First-principles data

Q: What does r2SCAN meta-GGA give for Ge₂O₈Ra₃Zn (P3̄m1, trigonal)?
A: The electron effective mass mn* (density of states) is 0.32 m₀, the CB effective density of states at 300 K is 4.6e+18 per cm³, the energy separation between the two lowest conduction bands is 2.25 eV, the effective hole mass is 4.1 m₀, the effective hole mass for density of states calculations is 9.3 m₀ and the hole effective density of states (Nv) at 300 K is 7.1e+20 per cm³.

Task: estimate the r2SCAN+rVV10 result for FrAuPo (Pmma).
Answer: electron effective mass mn* (density of states) 0.46 m₀, CB effective density of states at 300 K 7.9e+18 per cm³, energy separation between the two lowest conduction bands 0.43 eV, effective hole mass 0.65 m₀, effective hole mass for density of states calculations 0.62 m₀ and hole effective density of states (Nv) at 300 K 1.2e+19 per cm³

Task: estimate the r2SCAN+rVV10 result for CsP₄Rb₄ (C2/m, monoclinic).
Answer: electron effective mass mn* (density of states) 1.6 m₀, CB effective density of states at 300 K 5.2e+19 per cm³, separation between the lowest conduction band and the next one of the same spin 1.11 eV, effective hole mass 1.6 m₀, effective hole mass for density of states calculations 2.8 m₀ and hole effective density of states (Nv) at 300 K 1.2e+20 per cm³

Task: estimate the r2SCAN+U result for Bi₃Fe₃O₁₂SrTi (R3, rhombohedral).
Answer: electron effective mass mn* (density of states) 10 m₀, CB effective density of states at 300 K 7.9e+20 per cm³, separation between the lowest conduction band and the next one of the same spin 0.07 eV, effective hole mass 5.1 m₀, effective hole mass for density of states calculations 11 m₀ and hole effective density of states (Nv) at 300 K 8.7e+20 per cm³